r2SCAN+rVV10 predicts that TlLaW2O8 (I-4) has a ΔE_f of -2.56 eV atom⁻¹.

DFT-r2SCAN gives Os₂GeSi₂ (#60) a ΔE_f of -0.33 eV atom⁻¹.

DFT-r2SCAN gives Y₁₆Cu₂P₈S₇ (#164) a ΔE_f of -1.94 eV atom⁻¹.

r2SCAN+rVV10 gives Na2ZnGeSe4 (I-4) a ΔE_f of -0.86 eV atom⁻¹.

DFT-r2SCAN gives Pt₃AlO₆ (#11) a ΔE_f of -1.16 eV atom⁻¹.

r2SCAN+rVV10 predicts that In₅AlI₈ (#216) has a ΔE_f of -0.51 eV atom⁻¹.

DFT-r2SCAN gives NaAg₃Sc₄S₈ (#166) a ΔE_f of -1.55 eV atom⁻¹.

DFT-r2SCAN gives Nb₃ZnN (#63) a ΔE_f of -0.67 eV atom⁻¹.

DFT-r2SCAN gives Zr2Se2S (Fddd) a ΔE_f of -1.67 eV atom⁻¹.

r2SCAN+D4 gives W₂Si₃As₃SeS₃ (#146) a ΔE_f of -0.46 eV atom⁻¹.

DFT-r2SCAN gives SnO₂ (tin dioxide) (#12) a ΔE_f of -1.84 eV atom⁻¹. Measurements on SnO2 (cassiterite, P42/mnm) find a formation enthalpy of -581 kJ/mol (298 K).

DFT-r2SCAN predicts that keatite silica has a ΔE_f of -3.01 eV atom⁻¹. In experiments on SiO2 (alpha quartz, P3121), the formation enthalpy is -910.7 kJ/mol (single crystal, 298.15 K).

DFT-r2SCAN predicts that Tb₄YN₃ (#166) has a ΔE_f of -1.43 eV atom⁻¹.

DFT-r2SCAN predicts that Pb2Bi (P-3m1) has a ΔE_f of 0.08 eV atom⁻¹.

DFT-r2SCAN predicts that GdInWO6 (Pna21) has a ΔE_f of -2.66 eV atom⁻¹.

r2SCAN+rVV10 predicts that LaMg₂Sb₂ (#164) has a ΔE_f of -0.85 eV atom⁻¹.

DFT-r2SCAN gives Sr₇Pb₂Be₆Ti₈O₃₁ (#5) a ΔE_f of -3.14 eV atom⁻¹.

DFT-r2SCAN predicts that Ti6OsSi (Pm-3) has a ΔE_f of -0.40 eV atom⁻¹.

DFT-r2SCAN gives LuMgGaO₄ (#160) a ΔE_f of -2.96 eV atom⁻¹.

r2SCAN+rVV10 gives As₂Se₃ (arsenic triselenide) (#5) a ΔE_f of -0.12 eV atom⁻¹. In experiments on As2Se3 (phase not stated), the formation enthalpy is -102.6 kJ/mol.

DFT-r2SCAN gives CuW₂O₆ (#155) a ΔE_f of -1.94 eV atom⁻¹.

DFT-r2SCAN predicts that CaAs₂O₆ (#162) has a ΔE_f of -1.93 eV atom⁻¹.

DFT-r2SCAN gives ScRu₄Si₃ (#166) a ΔE_f of -0.77 eV atom⁻¹.

r2SCAN+rVV10 gives K₂TlBi (#225) a ΔE_f of -0.33 eV atom⁻¹.

DFT-r2SCAN gives Ti3Sn2O10 (Pbcn) a ΔE_f of -2.72 eV atom⁻¹.

r2SCAN+U predicts that La₃YCr₄O₁₆ (#1) has a ΔE_f of -2.77 eV atom⁻¹.

DFT-r2SCAN gives MoRuB₄ (#51) a ΔE_f of -0.37 eV atom⁻¹.

DFT-r2SCAN gives GaHf₂(CN₂)N₃ (#187) a ΔE_f of -1.02 eV atom⁻¹.

r2SCAN+U predicts that FeAu₂CrO₄ (#166) has a ΔE_f of -1.33 eV atom⁻¹.

r2SCAN+rVV10 predicts that HfBiSb (#129) has a ΔE_f of -0.29 eV atom⁻¹.

r2SCAN+U+rVV10 gives LiCaMgFeO₄ (#11) a ΔE_f of -2.47 eV atom⁻¹.

DFT-r2SCAN predicts that MgNi2Ge (Fm-3m) has a ΔE_f of -0.25 eV atom⁻¹.